{"compound": "orthorhombic NiPt₂AgAu", "space_group": "Cmmm", "method": "r2SCAN+rVV10", "net magnetic moment [μB/atom]": 0.0}
{"compound": "tetragonal LiCu₅Nb₂S₈", "space_group": "I-4m2", "system": "(001) facet", "method": "DFT (r2SCAN)", "surface energy [J/m2]": 0.4}
{"compound": "Sc8Ti13C19", "space_group": "P3", "method": "DFT (r2SCAN)", "density [g/cm³]": 4.28, "cohesive energy [eV/atom]": 6.71, "states at Fermi level [per eV per atom]": 0.261}
{"compound": "CoAlO3", "space_group": "R-3", "method": "hybrid DFT (HSE06)", "volume [Å³/atom]": 8}
{"compound": "orthorhombic Zr₂Si₃S", "space_group": "Cmcm", "system": "(010) facet", "method": "DFT (r2SCAN)", "work function [eV]": 4.8}
{"compound": "ZnPSe2S", "space_group": "C2/m", "method": "hybrid DFT (HSE06)", "formation energy [eV/atom]": -0.4}
{"compound": "cubic ScZr₆TaC₈", "space_group": "Fm-3m", "method": "DFT (r2SCAN)", "mean surface energy of the equilibrium shape [J/m²]": 1.67, "share of the equilibrium shape on its main form of face [%]": 100, "flatness of the equilibrium shape": 1, "elongation of the equilibrium shape": 1, "sphericity of the equilibrium shape": 0.81, "formation energy of a 5 nm particle [eV per atom]": -0.748}
{"compound": "orthorhombic Ga₃PSe₃", "space_group": "C222₁", "method": "hybrid DFT (HSE06)", "calculated least direct gap [eV]": 2.12}
{"compound": "tetragonal Os₄Ir", "space_group": "I4/m", "method": "DFT (r2SCAN)", "net magnetic moment [μB/atom]": 0.0}
{"compound": "rhombohedral MgPt₃Al₄", "space_group": "R-3m", "method": "DFT (r2SCAN)", "volume [Å³/atom]": 17}
{"compound": "rhombohedral ZnSnF₆", "space_group": "R-3", "method": "r2SCAN+rVV10", "density [g/cm³]": 4.89, "energy above competing phases [meV/atom]": -73, "cohesive energy [eV/atom]": 4.03}
{"compound": "orthorhombic ReOsSi₂P", "space_group": "Pbcn", "method": "DFT (r2SCAN)", "calculated band gap [eV]": 0.7}
{"compound": "monoclinic LiBeAl₃Si₃₃C₃₆", "space_group": "Cm", "method": "hybrid DFT (HSE06)", "calculated band gap [eV]": 3.0}
{"compound": "SiS2", "space_group": "Pn-3m", "system": "(110) surface", "method": "DFT (r2SCAN)", "ionization energy [eV]": 6.6}
{"compound": "rhombohedral Zr₁₆Nb₃N₁₉", "space_group": "R-3", "method": "DFT (r2SCAN)", "bulk modulus [GPa]": 267}
{"compound": "monoclinic Ba₂LuZrHO₅", "space_group": "Cm", "method": "r2SCAN+U ΔSCF, scaled to measurement", "estimated energy of Ce³⁺'s lowest 4f-5d absorption [eV]": 2.27}